DFT results

We ran r2SCAN on B$_4$C [Cm, no. 8] and found that its cell volume per atom is 7.2 Å³ per atom.
We ran r2SCAN on KTa$_2$Mo$_2$Si$_8$N$_{16}$ [Amm2, no. 38] and found that its bulk modulus is 100 GPa.
When the (10$\bar{1}$4) surface of Ni$_{15}$O$_{16}$ [R$\bar{3}$m, no. 166] is calculated with RPBE, the DFT (RPBE) adsorption energy for H* is -0.68 eV.
We ran r²SCANh on Zn$_7$CrTa$_{16}$O$_{48}$ [Cmmm, no. 65] and found that its formation energy from the elements is -2.82 eV/atom.